La6SnTe7 in P-1 was studied in r2SCAN+rVV10, where its shear modulus G equals 18 GPa and its Young modulus equals 47 GPa.
TbMgPd in P-62m was studied in DFT (r2SCAN), where its shear modulus G equals 18 GPa and its Young modulus equals 49 GPa.
Within DFT (r2SCAN), ε-Co3N is found to have a shear modulus G of 96 GPa and a Young modulus of 248 GPa.
NiP in Cmc2_1 was studied in DFT (r2SCAN), where its shear modulus G equals 79 GPa and its Young modulus equals 206 GPa.
SnPBr in P4_1 was studied in r2SCAN+rVV10, where its shear modulus G equals 9 GPa and its Young modulus equals 24 GPa.
Within DFT (r2SCAN), InGa2Al3As6 in P31m is found to have a shear modulus G of 42 GPa and a Young modulus of 105 GPa.
Ti3Si2 in P6_3/mmc was studied in DFT (r2SCAN), where its shear modulus G equals 103 GPa and its Young modulus equals 252 GPa.
Ti8TaW11N20 in Pm was studied in DFT (r2SCAN), where its shear modulus G equals 254 GPa and its Young modulus equals 617 GPa.
NaCuTe in P6_3/mmc was studied in DFT (r2SCAN), where its shear modulus G equals 20 GPa and its Young modulus equals 51 GPa.
Within DFT (r2SCAN), K8HfMo6O24 in P21/c is found to have a shear modulus G of 14 GPa and a Young modulus of 36 GPa.
CaAl2O4 in R-3m was studied in DFT (r2SCAN), where its shear modulus G equals 70 GPa and its Young modulus equals 182 GPa.
Within DFT (r2SCAN), ScZrP2 in I4_1/amd is found to have a shear modulus G of 80 GPa and a Young modulus of 198 GPa.